First-principles data

## Sc3CrC4 (space group Immm, No. 71)
r2SCAN results
modulus of elasticity in shear: 130.3 GPa
elastic modulus (E): 312 GPa

## Au2Sn2Bi (space group P6_3/mmc, No. 194)
r2SCAN results
modulus of elasticity in shear: 17 GPa
elastic modulus (E): 48 GPa